First-principles data

Compound; Symmetry; System; Method; Remark; Calculated energy gap [eV]; experiment
Ag2CdSnSe4; I-42m; +1.5% biaxial strain in the (110) plane; HSE06 hybrid DFT; -; 0.7; -
rock-salt CdS; Fm-3m; -; DFT (PBEsol); doubtful: the gap is so narrow that the bands may be crossed or inverted; 0.1; CdS (wurtzite, P63mc): band gap = 2.42 eV (at Γ)
MgZnSi; F-43m; -; HSE06 hybrid DFT; -; 0.0; -
oxygen; P42/mnm; at 4.5 GPa; GW (G0W0@HSE06); -; 7.0; -
TlO3Br; R3m; -; DD-RSH-CAM; -; 6.1; -
fluorite-type CrO2; Fm-3m; -; DFT-LDA; -; 0.6; -
Ta5MoSi2; P-4m2; -; HSE06 hybrid DFT; -; 0.0; -
zinc silicon nitride; I-42d; at 10 GPa; GW (G0W0@r²SCAN); -; 4.9; -
CaCu2Al; R-3m; -; WC; -; 0.0; -
Rb2PtS2; Immm; on the lattice of K2PtS2; r²SCAN+SOC; -; 1.6; -
CdHg3Sn4Se4; P3m1; -; HSE06 hybrid DFT; -; 0.0; -
HfTiNbAu; P4mm; -; HSE06 hybrid DFT; -; 0.0; -